| crystal | symmetry | system | functional | variation of the optical absorption onset with polarisation (SOC included) [eV] | absorption coefficient α at λ = 589 nm (SOC included) [per μm] | maximum theoretical photovoltaic efficiency of a 500 nm thick absorber layer including spin-orbit coupling [%] | high-frequency dielectric constant in the independent-particle approximation with spin-orbit coupling |
|---|---|---|---|---|---|---|---|
| Lu2TeS2 | Immm | gap: HSE06, wavelength: 589, thickness: 500 | r²SCAN with spin-orbit coupling, by independent particles and with the shift to HSE06's gap | 0.16 | 0 | 6.1 | 6.53 |